formula  space group  system  functional  result
Sn2OF2  C2/m  (110) surface, ending in F over Sn  r2SCAN+rVV10  surface energy 0.19 J/m²
cubic Ag₃TaS₄  No. 215  Ta antisite on the Ag site (Ta(Ag)), at the chemical potential limit most favorable to the defect  r2SCAN+rVV10 with HSE06 band edges  formation energy with Fermi level in mid gap 3.55 eV
SrCa3Te4  Cmmm  (010) surface, ending in SrCaTe2 over Ca2Te2, from the bulk band edges  HSE06  ionization potential 4.74 eV
cubic CsK₂Sb  -  Fe-on-K substitution (Fe(K)), at the chemical potential limit most favorable to the defect  r2SCAN+rVV10 with HSE06 band edges  formation energy with Fermi level at valence band top (charge +2) 1.84 eV; formation energy with Fermi level at valence band top (charge +1) 1.78 eV; formation energy with Fermi level at valence band top (charge 0) 2.84 eV; formation energy with Fermi level at valence band top (charge -1) 3.68 eV; formation energy with Fermi level at valence band top (charge -2) 5.73 eV; formation energy with Fermi level at valence band top (charge -3) 8.04 eV
SrZnSn(PO4)2  P-1  La on Sr's site, in the growth that favours it most  r2SCAN with HSE06 band edges  formation energy with Fermi level in mid gap 0.67 eV
Gd₁.₇₅Lu₀.₂₅O₃  No. 206  random substitutional alloy  HSE06  calculated band gap 5.15 eV
Cu3Au-type Sc₃In(110) slab  -  terminated by a half-occupied layer of ScIn, with 2 Sc beneath  r2SCAN  work function 3.70 eV
tetragonal Zn₂TiO₄(100) slab  No. 95  terminated by a half-occupied layer of Zn, with 2 O beneath, from the bulk band edges  HSE06  ionization potential 6.47 eV
fluorite-type PtSn2  Fm-3m  -  r2SCAN  nearest neighbours (Pt–Sn) 2.81 Å
monoclinic BiSn₃Se₆(001) slab  No. 11  Se-terminated, with Bi beneath  r2SCAN+rVV10  outer atoms move out from slab middle (Se) -0.24 Å
orthorhombic CsErZnSe₃  No. 63  H interstitial defect (Hᵢ), at the chemical potential limit most favorable to the defect  r2SCAN+rVV10 with HSE06 band edges  formation energy with Fermi level in mid gap 2.10 eV
tetragonal BaSr₃Ti₄O₁₂(110) slab  No. 107  terminated by a half-occupied layer of O, with Sr₂Ti₂O₂ beneath and, on the other side, terminated by a half-occupied layer of O, with BaSrTi₂O₂ beneath  r2SCAN  mean surface energy 1.28 J/m²; mean tensile surface stress averaged over directions 0.6 N/m